intermetallic Ba₄Ir₂CuAu (Pm)
functional: optPBE-vdW
remark: doubtful: it includes the strain energy of another functional's geometry
formation energy referenced to the R3m phases of Ba₂IrCu and Ba₂IrAu: -0.827 meV/atom

intermetallic Ba₈Ir₄CuAu₃ (R3m)
functional: optPBE-vdW
remark: doubtful: it includes the strain energy of another functional's geometry
formation energy referenced to the R3m phases of Ba₂IrCu and Ba₂IrAu: -1.086 meV/atom